First-principles data

[HSE] SrAl4O7 (space group C2/c), P-on-Al substitution (site 2 of 2), 1-in-16 replacement: calculated widest gap near the Fermi level = 3.985 eV, calculated gap between filled and empty levels = 3.985 eV [measured: SrAl4O7 (C2/c): optical gap = 5.11 eV (powder, doped with 15% Dy3+, combustion synthesis, UV absorption)]
[TM] PbP2O6 (space group P21/c), neutral H interstitial, 72-atom cell: net spin moment of the cell = 1 μB, largest spin moment on one atom = 0.308 μB
[GGA-PBEsol] Pb4Sn4Se5STe2 (space group Fmm2): energy of formation = -0.44 eV per atom
[DFT-LDA] La2O (space group P4/mmm): density of states within about 0.4 eV of the Fermi level = 0.849 states/eV per atom
[HSE] PdNiF2 (space group R-3m), (11-20) surface, 5.7 Å film (remark: doubtful: it includes the strain energy of another functional's geometry): surface energy = 0.33 J/m²
[r²SCAN] Ti3Sn (space group I4/mmm): lattice constant a = 4.042 Å, lattice constant c = 8.786 Å
[rev-vdW-DF2] MnPd2O6 (space group P-31m): bulk modulus = 70 GPa
[GGA-PBEsol] Ca5Bi3O12 (space group P-62m), neutral Bi-site vacancy, relative to the pure elements, supercell of 40 atoms (remark: doubtful: the cell isn't fully relaxed): defect formation energy = 6.77 eV
[revTPSS] Cd4SSe2Te (space group Amm2): energy of formation = -0.48 eV per atom
[GGA-PBEsol] KGeF2Cl (space group P2_1/m), (0 1 0) facet, film thickness 5.9 Å: ionization potential = 5.92 eV
[WC] MgNiSi (space group P4/nmm), Al-on-Ni substitution, 1-in-8 replacement (remark: doubtful: it includes the strain energy of another functional's geometry): substitution energy = 0.88 eV
[HISS] ZrSn4S10 (space group C2/m), two-dimensional crystal, 1-layer slab: electron affinity = 5.52 eV